DFT results

Crystal & Space group & Case & measured & Method & Calculated band gap E$_g$ [eV] \\
\hline
Hf$_3$O$_8$Sn & Pm-3m, No. 221 & - & - & HSE06@PBE & 2.18 \\
CdO$_4$Pb$_3$ & - & 2D slab & - & HSE06@PBE & 3.21 \\
wurtzite carborundum & - & started as wurtzite & band gap = 3.3 eV (2H, 298 K, indirect, approximate) & HSEsol & 3.09 \\
zinc-blende aluminum monophosphide & - & +1.5% uniaxial strain along [001], other dimensions held & unstrained AlP (adamantine, F-43m): band gap = 2.41 eV (300 K) & BLYP+D3(BJ) & 1.79 \\